Calculated properties

monoclinic RbAcSiSe4 in P2_1/m, No. 11 by HSE06 → calculated band gap 3.14 eV
rhombohedral PtIrTe2 (platinum iridium telluride) in R3m, No. 160 by a learned potential, on a structure that the potential relaxed and DFT didn't → MLIP-relaxed volume (no DFT relaxation) 22.13 Å^3/atom, energy of formation ΔEf from a machine-learned interatomic potential at the geometry optimized with that potential rather than DFT -0.088 eV per atom, machine-learned force field energy above the hull of competing phases (MLFF-optimised geometry, not optimised by DFT) 225 meV per atom
rock-salt BaS in Fm-3m by r2SCAN → net spin moment 0.00 μB/atom
tetragonal Sr3Cu2O4Br2 in I4/mmm, No. 139 by r2SCAN → width of the transparency window above the lowest plasmon 0.00 eV, width of the spectral range with hyperbolic behavior 1.14 eV, chroma in the L*a*b* color space 7, L* 36, a* value 0.00, b* value 7
Sm3WO6(BO3) in P63 by HSE06 (remark: 4f levels left out) → calculated minimum vertical gap between the valence and conduction bands 4.93 eV
orthorhombic K2Te3 (potassium telluride) in Immm, No. 71 by r2SCAN → ΔEf -0.86 eV per atom
hexagonal K2HfO3 (potassium hafnium oxide) in P6_3/mcm, No. 193 by r2SCAN → ε∞ 3.23
tetragonal Ag2MgGeTe4 in I-4, No. 82 by r²SCAN+rVV10 → net spin moment 0.00 μB/atom